Calculations on a substitutional palladium impurity at the antimony site in famatinite-type Cu3SbSe4 (1 out of 4) with DFT-HSE06 yield a near-Fermi-level density of states (DOS, window half-width ≈ 0.4 eV) of 0.186 states/eV per atom. With DFT-PBEsol, we obtain for Sc4AsPSb2 in P4/mmm a near-Fermi-level density of states (DOS, window half-width ≈ 0.4 eV) of 0.170 states/eV per atom and an E_mix (ref. Sc2AsSb and Sc2PSb, both P4/mmm) of 1.933 meV/atom. Calculations on a substitutional zinc impurity at the cobalt site in B2 CoAl (1 out of 16) with DFT (LDA) yield a near-Fermi-level density of states (DOS, window half-width ≈ 0.4 eV) of 0.514 states/eV per atom. With WC, we obtain for neutral interstitial silver in MgY4Ag5 in P4/mmm (supercell of 40 atoms) a near-Fermi-level density of states (DOS, window half-width ≈ 0.4 eV) of 0.705 states/eV per atom. With DFT (LDA), we obtain for a neutral platinum antisite on the gallium site in Pt2NiGa in P4/mmm (supercell of 32 atoms) a near-Fermi-level density of states (DOS, window half-width ≈ 0.4 eV) of 1.002 states/eV per atom, a spin polarisation in the vicinity of the Fermi level of -0.35 %, a total spin moment per cell of 0.122 μB and a maximum local spin moment of 0.011 μB. Calculations on MnCr3Ga2 in Amm2 with TASK yield a near-Fermi-level density of states (DOS, window half-width ≈ 0.4 eV) of 0.672 states/eV per atom. With DFT-HSE06, we obtain for a substitutional gallium impurity at the tin site in NiAuSnSb in P3m1 (1 out of 9) a near-Fermi-level density of states (DOS, window half-width ≈ 0.4 eV) of 0.305 states/eV per atom. Calculations on Si4GeSn3 in P3m1 with MVS yield a near-Fermi-level density of states (DOS, window half-width ≈ 0.4 eV) of 0.038 states/eV per atom.